Calculated properties

Zn on Mg's site in MgO in Fm-3m was studied in r2SCAN meta-GGA, where its zinc Bader net charge at a total defect charge of 0 equals 1.30 e.

One impact of a neutral 25 eV Ar atom on surface-fluorinated monoclinic HfO₂(1̄11) (F areal density 18.3 nm⁻²) (incident along the normal, aimed at a point 0.1 Å from the middle of the widest gap between the top atoms, on a line that passes 1.73 Å from F 1.0 Å above the top and 1.85 Å from F 0.3 Å above the top, slab at 0 K, depths below the host's highest atom, negative above it) was studied in r²SCAN molecular dynamics (remark: one trajectory, not a mean), where its substrate kinetic energy Ek at 39 fs equals 8.63 eV, its substrate kinetic energy Ek at 48.8 fs equals 9.60 eV, its substrate kinetic energy Ek at 59.2 fs equals 9.15 eV, its substrate kinetic energy Ek at 69.4 fs equals 6.71 eV, its substrate kinetic energy Ek at 79.7 fs equals 7.09 eV and its substrate kinetic energy Ek at 90 fs equals 7.37 eV.

the conversion of singlet octahedral [GaF₃(OH)(H₂O)₂]⁻ to singlet trigonal bipyramidal [GaF₃(OH)(H₂O)]⁻ in aqueous solution (any H2O consumed or released counted as liquid water) was studied in LC-ωPBE-D3(BJ)/SMD//B3LYP-D4 with no outer waters (remark: not checked against measurements), where its standard free energy change ΔG° at 25 °C equals -29.3 kJ mol⁻¹.

The reaction OH* + triazole → C2H2N3* + H2O (triazole = 1,2,4-triazole) on amorphous Al2O3 with 7.2 OH per nm² (1.11 nm² cell, gas at 10 Pa) was studied in transition-state theory on rev-vdW-DF2//r²SCAN+rVV10 (remark: this method missed its lab check on sticking probabilities; a lower path may exist; includes a surface proton's move; one patch of a glass that a learned potential made; other bonds change too; the slab has a lower form), where its kB T² d ln k/dT for the reaction from the adsorbed state at 250 °C equals 1.23 eV and its log k (base 10, k in s⁻¹) for the surface reaction from the adsorbed state at 250 °C equals 0.3.

An O atom (bonded to C and Si, and to Ir of the surface; one of 2 alike) of intact adsorbed Si(OEt)4 on bare Ir(111) (coverage 0.98 per nm²) was studied in r²SCAN on r²SCAN+rVV10 geometries, where its ground-state QTAIM charge of O equals -1.34 e, its net Bader charge of the core-ionized oxygen atom, core-hole charge included equals -0.81 e and its core-hole-induced increase in the adsorbate's Bader electron count (overestimates CT) equals 0.37.

Within B3LYP-D4/C-PCM, aqueous-phase oxidation of the Ge-H bond in the GeH(GeH₃)₂-H cluster model of Ge by the HO₂⁻ anion (oxidation by a one-step mechanism, 1 mol dm⁻³ etchant, 6 explicit water molecules added) (remark: this method missed its lab check; ωB97M-V's barriers for Ge and SiGe are far above those from measured etch rates) is found to have a ΔG(lower → upper point) at T = 25 °C using the barrier-determining pair from ωB97M-V of 106.5 kJ mol⁻¹.

Within DFT-LDA, a stack of MoS2, MoS2 and WS2 (bottom to top) in AbA BcB CbC stacking (sites lettered from the bottom, anions in capitals, strained to a common lattice) (remark: not checked against measurements) is found to have an in-plane lattice constant of 3.124 angstrom, an electrostatic potential difference (vacuum above minus vacuum below) of -43.5 mV and an out-of-plane polarization P_2D (positive upward) of -0.385 pC/m.

Within RPBE//r²SCAN+rVV10, the etch step (*Si)2SiF2 + HF(g) → (*Si)SiF3 + *SiH (HF breaking the Si-Si back bond; once the site has reacted with 1 HF) on Si(100)-(2×1):H with one H on each dimer atom (simulation cell with a 1.18 nm² cross-section parallel to the surface) (remark: not checked against measurements) is found to have a pre-reaction adsorption energy, negative for a bound state of 0.02 eV and a product energy with respect to the separated reactants of -0.74 eV.